r²SCAN+rVV10 run on isolated cobalt adatom on the (111) surface of platinum subjected to 3% tensile biaxial strain (remark: not checked against measurements; the slab's magnetism may be an artefact) finished: minimum activation energy for surface diffusion by hopping = 0.226 eV
HSE06 on r²SCAN+rVV10 geometries run on antiparallel bilayer of CdI2-type ZnBr2 on GaSe in AbbA CbA stacking, stacking listed bottom to top, anions in uppercase, layers strained to a common in-plane lattice constant (remark: not checked against measurements) finished: computed band gap = 2.91 eV
DFT-HSE06 run on quartz (silica) (space group P3_221, No. 154), sulfur–hydrogen complex (S_O–H_i), charge 0, spin 1/2, about C1 symmetry, nucleus: O with 2 Si at 1.60 to 1.61 Å, 2.4 Å from the atom with the most spin (remark: this charge is never the stable one) finished: ¹⁷O principal hyperfine coupling constant (smallest in magnitude) = -23.5 MHz, oxygen-17 hyperfine interaction tensor eigenvalue with the middle absolute value = -23.6 MHz, oxygen-17 hyperfine interaction tensor eigenvalue farthest from zero = -34.5 MHz, core contribution to the ¹⁷O Fermi contact term = 2.27 MHz
PBEsol on rescaled r²SCAN geometries run on MoSi2 (space group I4/mmm), free-standing 1.13 nm thick (110) film, 5 atomic layers, with 5.6 Cl atoms/nm² adsorbed in an ordered layer on the top face, 300 K, current along [1-1-1] (remark: not checked against measurements) finished: Sharvin conductance per unit width with EF shifted by -0.2 eV = 5.72 G₀/nm, Sharvin conductance per unit width with EF shifted by -0.1 eV = 5.39 G₀/nm, Sharvin conductance per unit width with EF shifted by +0.1 eV = 5.71 G₀/nm, Sharvin conductance per unit width with EF shifted by +0.2 eV = 5.28 G₀/nm
PBEsol ΔSCF on r²SCAN+rVV10 geometries run on clean GaN(10-10) surface, Cl atom (bonded to Cl, and to Ga of the surface) of intact adsorbed Cl2, adsorption density 1.01 nm⁻² (remark: not checked against measurements; at best metastable, as a reacted form is lower; less sure, as electrons probably drifted into a level that the hole pulls down) finished: chemical shift ΔEb of the chlorine 2p3/2 binding energy relative to chlorine bonded to chlorine in Cl2 vapour = -3.20 eV
DD-PBE0 on HSE06 geometries run on beta-Ga2O3 (space group C2/m), Mg on Ga's site next to Mg on Ga's site, charge +1, spin 3/2, on the Ga site with 6 O at a mean 2.00 Å and the Ga site with 6 O at a mean 2.00 Å, about C1 symmetry, nucleus: O with 2 Ga at 1.90 Å and 1 Mg at 2.11 Å, 4.93 Å from the atom with the most spin finished: isotropic hyperfine interaction with the oxygen-17 nucleus = -23.1 MHz, axial component of the ¹⁷O hyperfine tensor, (A∥ − A_iso)/2 = -34.6 MHz, ¹⁷O CQ = -8.73 MHz, site spin magnetisation (Voronoi-cell integration) = 0.657 electrons
rev-vdW-DF2 run on hydroxylated (-111) surface of monoclinic HfO2 with 2.3 terminal OH/nm² and 2.3 bridging OH/nm², band of the Hf-O stretch of OH bonded to two Hf (mixed with the bend of OH bonded to two Hf; one mode per cell) at the reacting site after the step O-H* + O-Hf(OH)3* → (O)2Hf(OH)2* + H2O (earlier: HfCl4 binds at O-H and loses Cl as HCl, then H2O replaces the grafted group's Cl with OH, releasing HCl (three times)), cell area 1.3 nm² (remark: the product may have lower forms) finished: average bond length for the stretching mode = 2.053 Å
DFT-r2SCAN run on amorphous ternary oxide containing gallium and zinc in a mole ratio of 1 to 2, O atom (bonded to 1 Ga and 2 Zn; 2.14 Å from the defect) at an O vacancy with one H 4.0 Å away (charge -1; as H on metal; the missing O was bonded to 1 Ga and 2 Zn; the metals nearest to the vacant site are Zn at 1.4 Å, Zn at 1.7 Å, Ga at 2.1 Å, Ga at 3.1 Å and Zn at 3.2 Å) (remark: not checked against measurements; a learned potential made the glass; metals trap two of the electrons, and in HSE06 such forms are almost never as stable as charge +1; without the cell's charged background, about 0.2 eV higher per unit of positive charge; with the core hole its sign may differ) finished: initial-state contribution to the O 1s binding energy shift from the average over O atoms in the defect-free film = -0.24 eV, ΔEB(O 1s, initial state) with respect to the same site in the defect-free cell = -0.04 eV